Compound  Case  Functional  Remark  O vacancy filling energy relative to ½N2 (q = 0 empty, q = -1 filled, E_F at the CBM, negative if exothermic) [eV]  O vacancy filling energy relative to ½N2 (q = +2 empty, q = -1 filled, E_F at the CBM, negative if exothermic) [eV]
single N-for-O substitution in a low-density model of amorphous InGaZnO4 at 4.75 g/cm³  O site, first coordination shell in the undefected structure: 2 Ga (1.83, 1.85 Å) + 1 Zn (1.90 Å)  HSE06 (relaxed in HSE06)  a learned potential made the glass; not checked against measurements, and a related check on crystals missed; one site in one model  0.61  -0.18